DFT results

compound, space group, theory, result
Rb6BrCl5, C2/m, r²SCAN+rVV10, shortest Rb–Cl bond length 3.23 Å; shortest Rb–Br bond length 3.37 Å
Cs3CeEr2S6, C2/m, r²SCAN+rVV10, shortest Er–S bond length 2.74 Å; shortest Ce–S bond length 2.86 Å; shortest Cs–S bond length 3.41 Å
Ca2Au6Sn, P-3m1, DFT (r2SCAN), shortest Au–Sn bond length 2.74 Å; shortest Ca–Au bond length 3.17 Å
LaCo3B2, P6/mmm, DFT (r2SCAN), shortest Co–B bond length 2.10 Å; d_NN(La–La) 2.94 Å
CaLa2MgN, P4/mmm, r²SCAN+rVV10, shortest Ca–N bond length 2.51 Å; shortest La–N bond length 2.58 Å; shortest La–Mg bond length 3.60 Å
B2 YAu, Pm-3m, DFT (r2SCAN), shortest Y–Au bond length 3.10 Å
CrMnB3, Cmcm, DFT (r2SCAN), d_NN(B–B) 1.70 Å; shortest Mn–B bond length 2.14 Å; shortest Cr–B bond length 2.29 Å
CaMgAg4Al2, R-3m, DFT (r2SCAN), shortest Mg–Ag bond length 2.63 Å; shortest Ag–Al bond length 2.72 Å; shortest Ca–Ag bond length 3.07 Å
Ta5Pt3, Cmmm, DFT (r2SCAN), shortest Ta–Pt bond length 2.77 Å; d_NN(Ta–Ta) 2.83 Å
tetragonal LaPt2Ge2, -, DFT (r2SCAN), shortest Pt–Ge bond length 2.50 Å; shortest La–Ge bond length 3.29 Å
Ba4SrCa5, P4/mmm, DFT (r2SCAN), shortest Sr–Ca bond length 4.01 Å; shortest Ba–Ca bond length 4.13 Å
SrIr4In8, I4/mmm, DFT (r2SCAN), shortest Ir–In bond length 2.79 Å; shortest Sr–In bond length 3.19 Å
Zr2CuGa2, C2/m, DFT (r2SCAN), shortest Cu–Ga bond length 2.37 Å; shortest Zr–Ga bond length 2.76 Å
Ca3Cu4Si2, C2/m, DFT (r2SCAN), shortest Cu–Si bond length 2.35 Å; shortest Ca–Cu bond length 2.93 Å
Cu4AgSn, F-43m, DFT (r2SCAN), d_NN(Cu–Cu) 2.46 Å; shortest Cu–Ag bond length 2.89 Å; shortest Cu–Sn bond length 2.90 Å
Ta4Pt5Ge5, I-4, DFT (r2SCAN), shortest Ta–Pt bond length 2.55 Å; shortest Pt–Ge bond length 2.57 Å
La2Au4Ga3Bi, P-4m2, DFT (r2SCAN), shortest Au–Ga bond length 2.49 Å; shortest Au–Bi bond length 2.86 Å; shortest La–Au bond length 3.40 Å
Mg6CuIn3, P21/m, DFT (r2SCAN), shortest Cu–In bond length 2.60 Å; shortest Mg–Cu bond length 2.65 Å; shortest Mg–In bond length 2.92 Å; d_NN(Mg–Mg) 3.01 Å
Cs2TlAlH6, Fm-3m, DFT (r2SCAN), shortest Al–H bond length 1.78 Å; shortest Tl–H bond length 2.63 Å; shortest Cs–H bond length 3.15 Å
tetragonal tungsten bronze K2CeTa5O15, -, r²SCAN+U, shortest Ta–O bond length 1.90 Å; shortest Ce–O bond length 2.63 Å; shortest K–O bond length 2.82 Å
C6H6N2O4S, P21, r²SCAN+rVV10, shortest H–N bond length 1.02 Å; shortest C–H bond length 1.08 Å; shortest O–N bond length 1.22 Å; d_NN(C–C) 1.39 Å; shortest O–S bond length 1.44 Å
IrPTe, P213, DFT (r2SCAN), shortest Ir–P bond length 2.42 Å; shortest P–Te bond length 2.51 Å
Ni5Cu2Al, Pbam, DFT (r2SCAN), shortest Ni–Cu bond length 2.45 Å; shortest Ni–Al bond length 2.47 Å; d_NN(Ni–Ni) 2.47 Å
TlAuH2Cl8, P-1, r²SCAN+rVV10, shortest H–Cl bond length 1.34 Å; shortest Au–Cl bond length 2.30 Å; shortest Tl–Cl bond length 2.37 Å
Mg2Ag6Ga, P42/mnm, DFT (r2SCAN), shortest Ag–Ga bond length 2.71 Å; shortest Mg–Ag bond length 2.81 Å
Au5Zn4Ga, P4/mmm, DFT (r2SCAN), shortest Au–Zn bond length 2.72 Å; shortest Au–Ga bond length 2.82 Å
K2BeSnCl6, R3, r²SCAN+rVV10, shortest Be–Cl bond length 1.93 Å; shortest Sn–Cl bond length 2.52 Å; shortest K–Cl bond length 3.09 Å
YZr2Ir2In3, Amm2, DFT (r2SCAN), shortest Zr–Ir bond length 2.77 Å; shortest Ir–In bond length 2.88 Å; shortest Y–Ir bond length 2.92 Å; d_NN(In–In) 3.00 Å
TlBiSnTe3, P21/m, r²SCAN+rVV10, shortest Sn–Te bond length 2.95 Å; shortest Bi–Te bond length 3.07 Å; shortest Tl–Te bond length 3.36 Å
Mg2ZrGa, P4/mmm, DFT (r2SCAN), d_NN(Mg–Mg) 2.95 Å; shortest Zr–Ga bond length 2.95 Å
La3Ni2Ga3, P-62m, DFT (r2SCAN), shortest Ni–Ga bond length 2.77 Å; shortest La–Ni bond length 2.97 Å
wurtzite zinc polonide, -, r²SCAN+rVV10, shortest Zn–Po bond length 2.72 Å